DFT results

Compound	Space group	Functional	DOS effective mass md* of the conduction band [m₀]	Effective density of states at the conduction band edge at 300 K [cm⁻³]	Energy offset of the second conduction band from the first [eV]	Hole effective mass [m₀]	Hole DOS mass mdh [m₀]	Valence band effective density of states Nv at 300 K [cm⁻³]
Ca3TeO6	R-3, rhombohedral	r2SCAN	0.55	1e+19	1.72	2.9	6.0	3.6e+20